First-principles data

With r2SCAN+rVV10, we obtain for Ca₂InAlSe₅ (space group Cmc2₁) an elastic constant (C11) of 113 GPa, an elastic constant (C12) of 29.3 GPa, an elastic constant (C13) of 25.0 GPa, an elastic constant (C22) of 57.0 GPa, an elastic constant (C23) of 42.8 GPa and an elastic constant (C33) of 58.2 GPa. Calculations on Ba₂NiIrSi₂ (space group P4̄m2) with r2SCAN+rVV10 yield an elastic constant (C11) of 89.3 GPa, an elastic constant (C12) of 9.3 GPa, an elastic constant (C13) of 15.5 GPa, an elastic constant (C33) of 38.0 GPa, an elastic constant (C44) of 6.4 GPa and an elastic constant (C66) of 40.7 GPa. With r²SCAN, we obtain for La₂Co₃PtAs₄ (space group P4̄m2) an elastic constant (C11) of 210 GPa, an elastic constant (C12) of 73.4 GPa, an elastic constant (C13) of 91.1 GPa, an elastic constant (C33) of 221 GPa, an elastic constant (C44) of 80.2 GPa and an elastic constant (C66) of 49.5 GPa. With r²SCAN, we obtain for Pd₆PtBi₂ (space group C2/m) an elastic constant (C46) of -2.0 GPa.